Q: What does DFT-HSE06 give for InAgGe2O6 (C2/c)?
A: The total magnetic moment per atom is 0.0 μB/atom.

Task: estimate the DFT-r2SCAN result for GdUO4 (I41/amd).
Answer: total magnetic moment per atom 1.0 μB/atom

Q: What does DFT-r2SCAN give for TiSi8N12 (P21/m)?
A: The total magnetic moment per atom is 0.0 μB/atom.

Task: estimate the r²SCAN+rVV10 result for NpB6O12 (P1) (remark: the magnetic order is undecided).
Answer: total magnetic moment per atom 0.0 μB/atom

Task: estimate the r²SCAN+rVV10 result for Ga2CrS4 (gallium chromium sulfide) (C2/m) (remark: the magnetic order is undecided).
Answer: total magnetic moment per atom 0.0 μB/atom

Q: What does DFT-r2SCAN give for Ba3(O2)4 (P-1)?
A: The total magnetic moment per atom is 0.0 μB/atom.

Q: What does DFT-r2SCAN give for Fe3Ge4As3 (Im-3m)?
A: The total magnetic moment per atom is 0.0 μB/atom.

Task: estimate the DFT-r2SCAN result for Sr2Pd2Pt (Immm).
Answer: total magnetic moment per atom 0.0 μB/atom

Q: What does r²SCAN+U give for NiCdSi2O6 (C2/c)?
A: The total magnetic moment per atom is 0.0 μB/atom.

Q: What does DFT-r2SCAN give for Pd3Pt3Pb2Si (palladium platinum lead silicide) (P-62m)?
A: The total magnetic moment per atom is 0.0 μB/atom.

Task: estimate the r²SCAN+rVV10 result for AuRhS2 (P63/mmc).
Answer: total magnetic moment per atom 0.0 μB/atom

Q: What does DFT-r2SCAN give for BaHSi2B2O8F (Cm)?
A: The total magnetic moment per atom is 0.0 μB/atom.

Q: What does DFT-r2SCAN give for Sc4Ni2Sr3Ba2Si2O10 (I4/mmm)?
A: The total magnetic moment per atom is 0.0 μB/atom.

Task: estimate the DFT-r2SCAN result for AgHgVO4 (silver mercury vanadium oxide) (Fdd2).
Answer: total magnetic moment per atom 0.0 μB/atom

Q: What does r²SCAN+rVV10 give for B14As3P11 (P3m1)?
A: The total magnetic moment per atom is 0.0 μB/atom.

Q: What does DFT-r2SCAN give for ordered Mg3As1.5P0.5 (Ia-3)?
A: The total magnetic moment per atom is 0.0 μB/atom.

Task: estimate the r²SCAN+rVV10 result for In25Se24 (indium selenide) (Cm).
Answer: total magnetic moment per atom 0.0 μB/atom

Task: estimate the DFT-r2SCAN result for Nb3Pd2Te (niobium palladium telluride) (I4/mmm).
Answer: total magnetic moment per atom 0.0 μB/atom

Q: What does DFT-PBEsol give for SrCa2BiN (P4/mmm)?
A: The total magnetic moment per atom is 0.0 μB/atom.

Task: estimate the r²SCAN+rVV10 result for IrIn31Sb32 (iridium indium antimonide) (Cm).
Answer: total magnetic moment per atom 0.0 μB/atom

Q: What does DFT-r2SCAN give for CdCu2GeSe3S (Cm)?
A: The total magnetic moment per atom is 0.0 μB/atom.

Q: What does DFT-r2SCAN give for FeCoP (F-43m)?
A: The total magnetic moment per atom is 1.3 μB/atom.

Q: What does DFT-r2SCAN give for MnV2O3 (C2/m)?
A: The total magnetic moment per atom is 0.0 μB/atom.

Q: What does r²SCANh give for Cd26BaOS26 (Fm-3m)?
A: The total magnetic moment per atom is 0.0 μB/atom.